Q: What does optB88-vdW//rev-vdW-DF2 give for CHCHCHCCH* + O* -> CHCCHCHC* + OH* on Ru (10-11) (remark: not checked against measurements)?
A: The ΔE of reaction with adsorbates at infinite separation is 0.20 eV.

Q: What does RPBE//rev-vdW-DF2 give for CCHO* + O* -> CCO* + OH* on Mo (111) (remark: not checked against measurements)?
A: The ΔE of reaction with adsorbates at infinite separation is 0.10 eV.